Calculated properties

## α-cristobalite SiO2(101) slab with single (Q3) silanols at a coverage of 4.9 nm⁻², surface O atom (bonded to Si, and to Hf of the adsorbate; 0.3 Å below the adsorbate-free surface's top heavy atom) beside the adsorbed product of the step O-Hf(C5H5)(NMe2)2* + H → O-Hf(C5H5)(NMe2)* + HNMe2 (earlier: HfCp(NMe2)3 binds at O-H and loses NMe2 as HNMe2), coverage 0.61 per nm²
HSE06 ΔSCF on r2SCAN+rVV10 geometries results
remark: its lab check passed, but had no case like this; the product may have lower forms
binding energy Eb of the oxygen 1s level with respect to the vacuum level of the surface without adsorbates (calibrated to one measured line): 536.41 eV
O 1s relative binding energy (substrate line set to zero): -1.55 eV